Computed values

When LiVW$_3$S$_8$ (P6$_3$/mmc) is calculated with r2SCAN meta-GGA, the net spin moment is 0.00 Bohr magnetons per atom.
We ran r2SCAN meta-GGA on YNb$_3$O$_6$ (R$\bar{3}$) and found that its net spin moment is 0.00 Bohr magnetons per atom.